Relaxed structures from a DFT study of these cases:
- cleavage on the (01-12) plane of Mg (P63/mmc)
- the (01-12) surface of Mg (P63/mmc)

They can include metastable forms, forms that only their symmetry keeps from distorting, and reference structures, such as a clean host or a free molecule. Many lattices were held, and may come from another functional. Learned potentials proposed many of the starting structures, and made any amorphous part.

A slab (18 Mg atoms), relaxed in r2SCAN with the first 6 atoms held:
18
Lattice="3.1731 0 0 0 7.5283 0 0 0 28.1" pbc="T T F"
Mg 1.587 5.484 11.884
Mg 1.587 1.051 12.51
Mg 0 3.478 13.762
Mg 0 6.574 14.388
Mg 1.587 1.472 15.64
Mg 1.587 4.567 16.266
Mg 0 4.001 6.303
Mg 0 7.089 6.865
Mg 1.587 1.967 8.069
Mg 1.587 5.092 8.749
Mg 0 7.504 9.995
Mg 0 3.066 10.61
Mg 0 6.986 17.54
Mg 0 2.547 18.155
Mg 1.587 4.959 19.401
Mg 1.587 0.556 20.08
Mg 0 2.963 21.285
Mg 0 6.051 21.847

A slab (18 Mg atoms), relaxed in r2SCAN with the first 4 atoms held:
18
Lattice="3.1731 0 0 0 7.5283 0 0 0 30" pbc="T T F"
Mg 0 3.478 13.762
Mg 0 6.574 14.388
Mg 1.587 1.472 15.64
Mg 1.587 4.567 16.266
Mg 0 3.484 6.963
Mg 1.587 1.208 8.1
Mg 1.587 5.376 8.699
Mg 0 7.422 10.294
Mg 0 3.052 10.362
Mg 1.587 5.358 11.92
Mg 1.587 1.146 12.549
Mg 0 6.899 17.479
Mg 0 2.688 18.108
Mg 1.587 0.624 19.734
Mg 1.587 4.993 19.665
Mg 0 2.669 21.328
Mg 0 6.837 21.928
Mg 1.587 4.561 23.065

A slab (18 Mg atoms), relaxed in r2SCAN with the first 4 atoms held:
18
Lattice="3.1731 0 0 0 7.5283 0 0 0 28.8" pbc="T T F"
Mg 3.173 3.477 13.136
Mg 3.173 6.573 13.762
Mg 1.586 1.471 15.014
Mg 1.586 4.567 15.64
Mg 3.168 7.133 6.319
Mg 1.583 1.973 7.488
Mg 1.582 5.097 8.062
Mg 3.171 7.493 9.414
Mg 3.17 3.094 9.962
Mg 1.587 5.492 11.263
Mg 1.584 1.073 11.878
Mg 0.002 6.971 16.898
Mg 3.172 2.552 17.513
Mg 1.589 4.95 18.814
Mg 1.588 0.551 19.362
Mg 0.004 2.947 20.714
Mg 0.003 6.071 21.288
Mg 1.591 0.912 22.457

A slab (36 Mg atoms), relaxed in r2SCAN with the first 8 atoms held:
36
Lattice="3.1731 0 0 0 15.0565 0 0 0 28.8" pbc="T T F"
Mg 0 3.478 13.136
Mg 0 11.006 13.136
Mg 0 6.574 13.762
Mg 0 14.102 13.762
Mg 1.587 1.472 15.014
Mg 1.587 9 15.014
Mg 1.587 4.567 15.64
Mg 1.587 12.096 15.64
Mg 0 7.128 6.313
Mg 0 14.656 6.313
Mg 1.587 1.971 7.484
Mg 1.587 9.499 7.484
Mg 1.587 5.094 8.059
Mg 1.587 12.622 8.059
Mg 0 7.492 9.411
Mg 0 15.02 9.411
Mg 0 3.092 9.96
Mg 0 10.62 9.96
Mg 1.587 5.491 11.261
Mg 1.587 13.019 11.261
Mg 1.587 1.072 11.879
Mg 1.587 8.6 11.879
Mg 0 6.974 16.897
Mg 0 14.502 16.897
Mg 0 2.554 17.515
Mg 0 10.083 17.515
Mg 1.587 4.954 18.816
Mg 1.587 12.482 18.816
Mg 1.587 0.553 19.365
Mg 1.587 8.082 19.365
Mg 0 2.952 20.717
Mg 0 10.48 20.717
Mg 0 6.075 21.292
Mg 0 13.603 21.292
Mg 1.587 0.918 22.463
Mg 1.587 8.446 22.463

A slab (36 Mg atoms), relaxed in r2SCAN with the first 12 atoms held:
36
Lattice="3.1731 0 0 0 15.0565 0 0 0 30.7" pbc="T T F"
Mg 0 3.478 13.136
Mg 0 11.006 13.136
Mg 0 6.574 13.762
Mg 0 14.102 13.762
Mg 1.587 1.472 15.014
Mg 1.587 9 15.014
Mg 1.587 4.567 15.64
Mg 1.587 12.096 15.64
Mg 0 6.994 16.892
Mg 0 14.522 16.892
Mg 0 2.561 17.518
Mg 0 10.089 17.518
Mg 0 14.663 6.372
Mg 1.587 2 7.5
Mg 1.587 5.098 8.139
Mg 1.587 12.63 8.112
Mg 0 7.475 9.327
Mg 0 15.047 9.445
Mg 0 10.598 9.918
Mg 0 3.087 9.993
Mg 1.587 5.492 11.267
Mg 1.587 13 11.271
Mg 1.587 8.594 11.827
Mg 1.587 1.074 11.901
Mg 1.587 4.965 18.753
Mg 1.587 12.502 18.826
Mg 1.587 0.548 19.387
Mg 1.587 8.096 19.383
Mg 0 2.953 20.661
Mg 0 10.498 20.736
Mg 0 6.049 21.208
Mg 0 13.621 21.326
Mg 1.587 0.941 22.515
Mg 1.587 8.466 22.542
Mg 1.587 4.039 23.154
Mg 0 6.433 24.282
